Calculated properties

In5Cu3Co2 (No. 156) / DFT-PBEsol / formation energy per atom 0.26 eV/atom
Bi2Ca5O2 (No. 123), (001) plane strained biaxially by +3.6%, remaining dimensions unchanged / DFT-HSE06 / calculated minimum direct band gap 1.606 eV / median optical excitation energy 4.428 eV / E_strained − E_unstrained 24.17 meV atom⁻¹ / mean in-plane normal stress in the tension-positive convention 4.219 GPa
CoRuMo (No. 38), (001) plane strained biaxially by +1%, remaining dimensions unchanged / DFT-PBEsol / DOS within ~0.2 eV of EF 1.035 states/eV per atom / E_strained − E_unstrained 5.318 meV atom⁻¹ / mean in-plane normal stress in the tension-positive convention 6.692 GPa
Sr2SH2 (No. 164), applied [1-100]–[0001] shear of +4.5% / DFT-HSE06 / calculated minimum direct band gap 4.048 eV / median optical excitation energy 7.887 eV / E_strained − E_unstrained 4.383 meV atom⁻¹ / shearing stress (τ) 1.482 GPa
SnBa3O4 (No. 38) / DFT-HSE06 / calculated energy gap 2.48 eV
C4H6N4O3S2 (No. 2), pressurized to 3 GPa / HSE06+D3 / average electron effective mass 2.28 m_e
B4SbAsP2 (No. 6), applied [010]–[001] shear of +3% / M06-2X / calculated minimum direct band gap 3.454 eV
Ti12Cu3Ni (I4/mmm) / DFT-r2SCAN / length of lattice vector a 5.787 Å / unit cell dimension c 14.86 Å / ρ 5.496 g/cm^3 / average nearest-neighbor distance ⟨dNN⟩ 2.708 Å
Mg5SnS5Se (Pm) / PET-OMat-S (machine-learned potential) / formation energy per atom -1.18 eV/atom
Ta6CuC3S6 (C2/m) / MS0 / calculated energy gap 0.00 eV
FeMo2B2 (No. 127) / DFT-r2SCAN (remark: doubtful: two programs disagree under PBEsol) / imaginary refractive index (589 nm) 3.494 / imaginary refractive index (193 nm) 2.546
HgCdMgSe3 (No. 20) / PBEsol+D3(BJ) / formation energy per atom -0.61 eV/atom
NbCo2Al (P4/mmm) / OFR2 / DOS within ~0.2 eV of EF 0.705 states/eV per atom / ⟨vF⟩ 3.972 10⁵ m/s
SnMoNbC (No. 164) / MS0 / formation energy per atom -0.19 eV/atom
Ta4WCrZr2C8 (No. 2), (001) plane strained biaxially by +3%, remaining dimensions unchanged / DFT-HSE06 / calculated energy gap 0.00 eV
Cr2Ti3 (No. 139) / optB88-vdW / DOS within ~0.2 eV of EF 1.613 states/eV per atom
AlIn3N3Sb (No. 156) / r²SCAN+rVV10 / length of lattice vector a 3.332 Å / unit cell dimension c 14.97 Å / ρ 6.175 g/cm^3 / average nearest-neighbor distance ⟨dNN⟩ 2.141 Å
Al4Ni2CoNb (No. 123) / LAK / total magnetic moment per atom 0.23 μB/atom
SrRh4P3 (P4/mmm), +3.6% shear strain between [110] and [001] / MS1 / DOS within ~0.2 eV of EF 0.319 states/eV per atom
Y5NiS4 (I4/m) / MACE-MPA-0 (machine-learned potential) / single-crystal elastic constant C44 35.15 GPa / polycrystalline Poisson's ratio ν (Hill average) 0.256 / longitudinal sound speed in the polycrystalline material 5.343 km/s / polycrystalline shear wave velocity 3.062 km/s / elastic-constant Debye temperature TD 363.1 K
Ni2Cu3 (No. 164) / DFT-r2SCAN / formation energy per atom 0.30 eV/atom
Y4Ba3O9 (No. 146), biaxial ε∥ = +2%, (10-10) plane / DFT-r2SCAN / average electron effective mass 0.62 m_e
PbO2 (No. 62), (010) plane strained biaxially by +1.5%, remaining dimensions unchanged / DFT-HSE06 (remark: doubtful) / calculated energy gap 0.37 eV; vs observed: unstrained PbO2 (β, P42/mnm): optical gap = 1.7 eV
CrPt6Cu (P4/mmm), P4/mmm order with 33% unlike pairs / BEEF-vdW / DOS within ~0.4 eV of EF 1.031 states/eV per atom / spin polarization P close to the Fermi level 25.53 % / maximum local spin moment 2.289 μB